4H-SiC, complex of boron substituting for silicon and magnesium substituting for silicon, 4H polytype, charge 0, spin 3/2, on the quasi-cubic site of Si and the quasi-cubic site of Si, about C1 symmetry, nucleus: Si with 4 C at 1.88 to 1.90 Å, 1.88 Å from the atom with the most spin by PBEsol on HSE06 geometries (remark: the ground state is unsure; the isotropic part lacks core polarization) → isotropic HFCC of ²⁹Si 8.35 MHz, silicon-29 dipolar hyperfine coupling constant (A∥ − A$_{iso}$)/2 -0.52 MHz